Computed values

Task: estimate the DFT-HSE06 result for an O vacancy with added N near the interface of amorphous Al2O3 on amorphous In3GaZn2O8 (0.4 Å into the amorphous In3GaZn2O8 from interface 1) (remark: one site in one model; a lower structure may be missing; the passivant doesn't stay bonded at the defect; not checked against measurements).
Answer: binding energy with respect to atomic N (positive = exothermic binding), q = +2 → +2 -0.44 eV and E_b(N) at E_F = E_V of a-In3GaZn2O8 (vs. free N atom, E_b > 0 means bound) -0.44 eV

Q: What does HISS give for an O vacancy with added N near the interface of amorphous SiO2 on amorphous InGaZnO4 (2.2 Å into the amorphous InGaZnO4 from interface 1) (remark: one site in one model; includes a wider rearrangement of the stack; not checked against measurements)?
A: The binding energy with respect to atomic N (positive = exothermic binding), q = +1 → +1 is 3.17 eV.

Q: What does DFT-r2SCAN give for N-decorated O vacancy near the interface of amorphous Al2O3 on amorphous InGaZnO4 (5.1 Å deep in a-Al2O3, measured from interface 2) (remark: one site in one model; includes a wider rearrangement of the stack; a lower structure may be missing; an unsure charge correction; not checked against measurements)?
A: The E_b(N) at E_F = E_V of a-InGaZnO4 (vs. free N atom, E_b > 0 means bound) is 3.23 eV and the energy gain on capture of a free N atom (positive if bound), Fermi level at the centre of the a-InGaZnO4 gap is 1.72 eV.

Task: estimate the DFT-HSE06 result for N-decorated O vacancy near the interface of amorphous HfO2 on amorphous InGaZn4O7 (1.8 Å deep in a-InGaZn4O7, measured from interface 1) (remark: one site in one model; not checked against measurements).
Answer: binding energy with respect to atomic N (positive = exothermic binding), q = 0 → 0 3.63 eV

Task: estimate the DFT-r2SCAN result for N-decorated O vacancy near the interface of amorphous Al2O3 on amorphous InGaZn4O7 (0.2 Å deep in a-Al2O3, measured from interface 1) (remark: one site in one model; not checked against measurements).
Answer: binding energy with respect to atomic N (positive = exothermic binding), q = 0 → 0 5.00 eV

Q: What does HISS give for N-decorated O vacancy near the interface of amorphous HfO2 on amorphous InGa3Zn2O8 (2.5 Å deep in a-InGa3Zn2O8, measured from interface 1) (remark: one site in one model; includes a wider rearrangement of the stack; not checked against measurements)?
A: The binding energy with respect to atomic N (positive = exothermic binding), q = +1 → +1 is 3.83 eV, the binding energy with respect to atomic N (positive = exothermic binding), q = 0 → 0 is 4.04 eV and the detachment energy of nitrogen as a free atom when the Fermi level lies at the conduction band edge of amorphous InGa3Zn2O8 is 4.36 eV.

Task: estimate the DFT-r2SCAN result for N-decorated O vacancy near the interface of amorphous Al2O3 on amorphous InGa3Zn2O8 (1.2 Å deep in a-Al2O3, measured from interface 1) (remark: one site in one model; not checked against measurements).
Answer: binding energy with respect to atomic N (positive = exothermic binding), q = 0 → 0 5.26 eV

Task: estimate the HISS result for N-decorated O vacancy near the interface of amorphous HfO2 on amorphous In2O3 (5.4 Å deep in a-HfO2, measured from interface 1) (remark: one site in one model; a nearby site is lower; a lower state of another sort isn't counted; a lower structure may be missing; includes a wider rearrangement of the stack; not checked against measurements).
Answer: binding energy with respect to atomic N (positive = exothermic binding), q = +2 → +2 2.93 eV

Q: What does HISS give for the oxygen vacancy complexed with nitrogen in the vicinity of the interface of amorphous Al2O3 with bixbyite-type In2O3(001) (in the bixbyite In2O3 region, d = 4.7 Å from interface 1) (remark: one site in one model; not checked against measurements)?
A: The binding energy with respect to atomic N (positive = exothermic binding), q = +2 → +2 is 1.58 eV, the binding energy with respect to atomic N (positive = exothermic binding), q = +1 → +1 is 2.56 eV, the binding energy with respect to atomic N (positive = exothermic binding), q = 0 → 0 is 4.07 eV, the nitrogen binding energy relative to the gas-phase atom (Fermi level at the valence-band maximum of In2O3 in the bixbyite structure, positive if favourable) is 3.41 eV, the N binding energy E_b (free-atom reference, positive if bound, E_F at bixbyite In2O3 midgap) is 1.64 eV and the binding energy with respect to free atomic nitrogen for a Fermi level at the conduction-band edge of bixbyite-type In2O3 (positive means favourable) is 5.12 eV.